First-principles data

1. C12H10Br2ZnN2O4 [P-1]: MACE-MPA-0+D3(BJ) (machine-learned potential) (remark: without LO-TO splitting) highest optical phonon frequency at Γ 3123 cm^-1
2. CaTiAs2O8 [C2/m]: MACE-MPA-0 (machine-learned potential) (remark: without LO-TO splitting) highest optical phonon frequency at Γ 892 cm^-1
3. MoPd9Au2 [I4/mmm]: MACE-MPA-0 (machine-learned potential) (remark: without LO-TO splitting) highest optical phonon frequency at Γ 212 cm^-1
4. ordered Sn0.5Ge0.5Ga2Se4 [R3m]: MACE-MPA-0 (machine-learned potential) (remark: without LO-TO splitting) highest optical phonon frequency at Γ 171 cm^-1
5. Mn3Fe3Co2Pt2 [P4mm]: PET-OMat-S (machine-learned potential) (remark: without LO-TO splitting) highest optical phonon frequency at Γ 273 cm^-1
6. TaPt6Ge [P4/mmm]: HSE06 (remark: without LO-TO splitting) highest optical phonon frequency at Γ 182 cm^-1
7. Mg2ScNi9 [R-3m]: PET-OMat-S (machine-learned potential) (remark: without LO-TO splitting) highest optical phonon frequency at Γ 363 cm^-1
8. Ti4W5 [I4/mmm]: GGA-PBEsol (remark: without LO-TO splitting) highest optical phonon frequency at Γ 264 cm^-1
9. Fe2InSi [P4/mmm]: GGA-PBEsol (remark: without LO-TO splitting) highest optical phonon frequency at Γ 342 cm^-1
10. TaIrCuIn [F-43m]: GGA-PBEsol (remark: without LO-TO splitting) highest optical phonon frequency at Γ 182 cm^-1
11. Au5Al3 [P4/mmm]: MACE-MPA-0 (machine-learned potential) (remark: without LO-TO splitting) highest optical phonon frequency at Γ 243 cm^-1
12. Ba2TlVO6 [R-3]: GGA-PBEsol (remark: without LO-TO splitting) highest optical phonon frequency at Γ 734 cm^-1
13. ordered Si0.5Sn0.5 [P63mc], (0001) biaxial strain, ε = +3%: LDA (remark: without LO-TO splitting) highest optical phonon frequency at Γ 333 cm^-1
14. B2 WMo [Pm-3m], +2% biaxial strain in the (001) plane, other dimensions held: r²SCAN (remark: without LO-TO splitting) highest optical phonon frequency at Γ 172 cm^-1
15. CsPbInCl6 [P312]: MACE-MPA-0 (machine-learned potential) (remark: without LO-TO splitting) highest optical phonon frequency at Γ 252 cm^-1
16. Mo4Ru5Ag [C2/m]: PET-MAD-S 1.6 (machine-learned potential) (remark: without LO-TO splitting) highest optical phonon frequency at Γ 235 cm^-1